DFT results

ZrCoGeH (space group P4/nmm, no. 129) was studied in PBEsol, where its product of λ and the phonons' mean square energy equals 954 meV², its logarithmic mean energy of the phonons that couple equals 27.8 meV and its thermodynamic critical field at 0 K equals 0 mT. Within PBEsol, BaCd2 (space group Imma, no. 74) is found to have a product of λ and the phonons' mean square energy of 21 meV² and a logarithmic mean energy of the phonons that couple of 6.3 meV. Within PBEsol, YZrCu4Si4 (space group P4/mmm) is found to have a product of λ and the phonons' mean square energy of 148 meV² and a logarithmic mean energy of the phonons that couple of 21.4 meV. Li2AgGe2 (space group I4_1/amd, no. 141) was studied in PBEsol, where its product of λ and the phonons' mean square energy equals 136 meV² and its logarithmic mean energy of the phonons that couple equals 14.2 meV. CeRuSn (space group C2/m) was studied in PBEsol, where its product of λ and the phonons' mean square energy equals 48 meV² and its logarithmic mean energy of the phonons that couple equals 12.6 meV. Within PBEsol, CsCl-type HfOs is found to have a product of λ and the phonons' mean square energy of 30 meV² and a logarithmic mean energy of the phonons that couple of 17.5 meV. Li2AuGa2 (space group R-3m, no. 166) was studied in r2SCAN, where its product of λ and the phonons' mean square energy equals 158 meV² and its logarithmic mean energy of the phonons that couple in r2SCAN equals 13.9 meV. Sc2Mg3Ru (space group P4/mmm, no. 123) was studied in PBEsol, where its product of λ and the phonons' mean square energy equals 117 meV² and its logarithmic mean energy of the phonons that couple equals 19.6 meV. Within PBEsol, YbBi2 (space group Cmcm, no. 63) is found to have a product of λ and the phonons' mean square energy of 21 meV² and a logarithmic mean energy of the phonons that couple of 7.2 meV. KRuAs (space group P4/nmm, no. 129) was studied in PBEsol, where its product of λ and the phonons' mean square energy equals 71 meV² and its logarithmic mean energy of the phonons that couple equals 13.4 meV. Within PBEsol, SrAu5 (space group P6/mmm, no. 191) is found to have a product of λ and the phonons' mean square energy of 24 meV² and a logarithmic mean energy of the phonons that couple of 6.9 meV. CaRh2Ge2 (space group I4/mmm, no. 139) was studied in PBEsol, where its product of λ and the phonons' mean square energy equals 86 meV² and its logarithmic mean energy of the phonons that couple equals 17.2 meV. CsCl-type YbZn was studied in PBEsol, where its product of λ and the phonons' mean square energy equals 22 meV², its logarithmic mean energy of the phonons that couple equals 10.4 meV and its thermodynamic critical field at 0 K equals 0 mT. LiMgRhSn (space group F-43m, no. 216) was studied in PBEsol, where its product of λ and the phonons' mean square energy equals 130 meV², its logarithmic mean energy of the phonons that couple equals 14.3 meV and its thermodynamic critical field at 0 K equals 0 mT. Within PBEsol, PaPt3 (space group P6_3/mmc, no. 194) is found to have a product of λ and the phonons' mean square energy of 35 meV² and a logarithmic mean energy of the phonons that couple of 10.2 meV. Sc2OsIr (space group Fm-3m, no. 225) was studied in PBEsol, where its product of λ and the phonons' mean square energy equals 97 meV² and its logarithmic mean energy of the phonons that couple equals 18.8 meV. LaBi (space group Fm-3m, no. 225) was studied in PBEsol, where its product of λ and the phonons' mean square energy equals 12 meV² and its logarithmic mean energy of the phonons that couple equals 10.5 meV. YPt5Al2 (space group I4/mmm) was studied in PBEsol, where its product of λ and the phonons' mean square energy equals 46 meV² and its logarithmic mean energy of the phonons that couple equals 12.3 meV. Within PBEsol, LuCuSn (space group P6_3mc, no. 186) is found to have a product of λ and the phonons' mean square energy of 20 meV² and a logarithmic mean energy of the phonons that couple of 13.6 meV. Within PBEsol, Y3MgN (space group Pm-3m, no. 221) is found to have a product of λ and the phonons' mean square energy of 123 meV² and a logarithmic mean energy of the phonons that couple of 13.6 meV. Nb2MoOs (space group Fm-3m) was studied in PBEsol, where its product of λ and the phonons' mean square energy equals 164 meV² and its logarithmic mean energy of the phonons that couple equals 22.5 meV. Cu2Sb (space group P4/nmm) was studied in PBEsol, where its product of λ and the phonons' mean square energy equals 61 meV² and its logarithmic mean energy of the phonons that couple equals 11.7 meV. cubic Laves phase HfMo2 was studied in PBEsol, where its product of λ and the phonons' mean square energy equals 123 meV² and its logarithmic mean energy of the phonons that couple equals 18.4 meV.